Simulation summary

Q: What does HISS give for oxygen interstitial near the heterointerface of an amorphous Al2O3 film on amorphous InGaZnO4 (5.3 Å into the amorphous InGaZnO4 from interface 2, bonded to 1 Ga + 1 O + 1 Zn at charge +2, bonded to 1 Ga + 2 In at charge -2) (remark: one site in one model; the defect moves or rebonds away from this site; its depth differs with its charge; the same calculation in HSE06 missed its lab check)?
A: The effective Hubbard correlation energy U of the defect at charge +1 is 0.31 eV.

Q: What does HISS give for a near-interfacial H_i defect in the SiO2-on-4H-SiC(1-100) structure (2.9 Å into the 4H-SiC from interface 1, bonded to 1 C + 1 Si at charge +1, bonded to 3 Si at charge -1) (remark: one site in one model; its depth differs with its charge; the same calculation in HSE06 missed its lab check)?
A: The effective Hubbard correlation energy U of the defect at charge 0 is -1.08 eV.

Task: estimate the DFT-r2SCAN result for interstitial O2 in an amorphous In–Ga–Zn oxide with atomic ratio In:Ga:Zn = 4:1:1 (at a site beside a void where it rests at charge 0 as a triplet O2 molecule, with O bonded to In at 2.49 Å, and O bonded to no metal) (remark: a learned potential made the glass; not checked against measurements, and a related check on crystals missed; one site in one model; includes a lasting rearrangement of the glass).
Answer: effective Hubbard correlation energy U of the defect 0.06 eV

Task: estimate the HISS result for interstitial O in amorphous Ga-Zn oxide (Ga:Zn = 1:2) (at a site where it rests at charge 0 as a peroxide ion, with O bonded to Zn at 1.97 Å, Zn at 2.04 Å, Zn at 2.20 Å, and O bonded to Zn at 2.01 Å, Ga at 2.20 Å, Zn at 2.50 Å) (remark: a learned potential made the glass; not checked against measurements, and a related check on crystals missed; a single hole may be bound too weakly; one site in one model; includes a lasting rearrangement of the glass).
Answer: effective Hubbard correlation energy U of the defect -0.34 eV

Task: estimate the DFT-HSE06 result for an N vacancy near the pseudomorphic Al0.25Ga0.75N/GaN(0001) interface (0.9 Å into the GaN from interface 2, the N face, (000-1), of GaN against Al0.25Ga0.75N, at a site bonded to 1 Al + 3 Ga) (remark: one site in one model; this method missed its lab check).
Answer: effective Hubbard correlation energy U of the defect at charge +2 -0.19 eV, effective Hubbard correlation energy U of the defect at charge +1 2.75 eV and effective Hubbard correlation energy U of the defect at charge 0 0.15 eV

Task: estimate the HSE06 (relaxed in HSE06) result for an interstitial O2 molecule in amorphous In-Ga-Zn oxide (In:Ga:Zn = 2:3:1) (at a site beside a void where it rests at charge 0 as a triplet O2 molecule, with O bonded to no metal, and O bonded to no metal) (remark: a learned potential made the glass; not checked against measurements, and a related check on crystals missed; one site in one model).
Answer: effective Hubbard correlation energy U of the defect -0.02 eV

Task: estimate the HISS result for the N_O defect in a-In-Ga-Zn-O with a cation ratio of In:Ga:Zn = 2:1:2 (at an O site originally bonded to Ga at 1.90 Å, In at 2.04 Å, In at 2.11 Å) (remark: a learned potential made the glass; not checked against measurements, and a related check on crystals missed; a single hole may be bound too weakly; one site in one model).
Answer: effective Hubbard correlation energy U of the defect -0.45 eV

Task: estimate the DFT-HSE06 result for interstitial O2 in an amorphous In–Ga–Zn oxide with atomic ratio In:Ga:Zn = 1:3:2 (at a site beside a void where it rests at charge 0 as a triplet O2 molecule, with O bonded to no metal, and O bonded to no metal) (remark: a learned potential made the glass; not checked against measurements, and a related check on crystals missed; one site in one model).
Answer: effective Hubbard correlation energy U of the defect -0.01 eV

Q: What does DFT-r2SCAN give for the N_O defect in a-In-Ga-O (In/Ga = 1/1) (at an O site originally bonded to In at 2.05 Å, In at 2.06 Å, In at 2.09 Å) (remark: a learned potential made the glass; not checked against measurements, and a related check on crystals missed; a single hole may be bound too weakly; one site in one model)?
A: The effective Hubbard correlation energy U of the defect is -0.03 eV.

Q: What does DFT-HSE06 give for molecular O2 at an interstitial site in a-InGaZnO4 generated with a cooling rate of 270 K/ps (at a site beside a void where it rests at charge 0 as a triplet O2 molecule, with O bonded to In at 2.60 Å, and O bonded to Zn at 2.37 Å) (remark: a learned potential made the glass; not checked against measurements, and a related check on crystals missed; one site in one model)?
A: The effective Hubbard correlation energy U of the defect is 0.47 eV.

Q: What does DFT-r2SCAN give for O vacancy near the amorphous Al2O3/amorphous In3GaZn2O8 interface (3.2 Å into the amorphous Al2O3 from interface 1, at a site bonded to 3 Al) (remark: one site in one model; not converged with the cell's size; a lower structure may be missing; the same calculation in HSE06 missed its lab check)?
A: The effective Hubbard correlation energy U of the defect at charge +1 is -1.60 eV.

Task: estimate the TASK result for a Si dangling bond (backed by three Si) near the interface of HfO2/SiO2 on Si(001) (model 2) (0.8 Å into the Si from interface 1, the upper (001) face of Si against SiO2) (remark: one site in one model; the same calculation in HSE06 failed its lab check).
Answer: effective Hubbard correlation energy U of the defect at charge 0 0.80 eV

Q: What does HISS give for interstitial O in amorphous In-Ga-Zn-O with an In:Ga:Zn atomic ratio of 10:1:1 (at a site where it rests at charge 0 as a peroxide ion, with O bonded to In at 2.24 Å, Ga at 2.26 Å, In at 2.27 Å, and O bonded to In at 2.14 Å, In at 2.29 Å) (remark: a learned potential made the glass; not checked against measurements, and a related check on crystals missed; a single hole may be bound too weakly; one site in one model)?
A: The effective Hubbard correlation energy U of the defect is -0.57 eV.

Task: estimate the DFT-HSE06 result for oxygen interstitial (O_i) in amorphous Ga2O3 (at a site where it rests at charge 0 as a peroxide ion, with O bonded to Ga at 1.95 Å, Ga at 2.01 Å, and O bonded to Ga at 2.02 Å, Ga at 2.13 Å) (remark: a learned potential made the glass; not checked against measurements, and a related check on crystals missed; a single hole may be bound too weakly; one site in one model).
Answer: effective Hubbard correlation energy U of the defect -1.04 eV

Task: estimate the DD-PBE0 result for an interstitial O2 molecule in amorphous In2O3 (at a site beside a void where it rests at charge 0 as a triplet O2 molecule, with O bonded to In at 2.50 Å, and O bonded to no metal) (remark: a learned potential made the glass; not checked against measurements, and a related check on crystals missed; one site in one model; includes a lasting rearrangement of the glass).
Answer: effective Hubbard correlation energy U of the defect 0.93 eV

Q: What does DFT-HSE06 give for O interstitial in amorphous In-Ga-O (In:Ga = 1:2) (at a site where it rests at charge 0 as a peroxide ion, with O bonded to Ga at 1.95 Å, In at 2.31 Å, In at 2.54 Å, and O bonded to In at 2.19 Å, In at 2.22 Å, In at 2.49 Å) (remark: a learned potential made the glass; not checked against measurements, and a related check on crystals missed; a single hole may be bound too weakly; one site in one model)?
A: The effective Hubbard correlation energy U of the defect is 0.14 eV.